DFT results

DFT-PBE predicts that a neutral vacancy on the Te sublattice (next to 3 Mo) in hexagonal Mo1 Ta1 Te4 in P-6m2, hexagonal (24-atom simulation cell, with respect to the elemental phases) (remark: doubtful: it includes the strain energy of another functional's geometry) has a formation energy E<sub>f</sub> of 2.78 eV.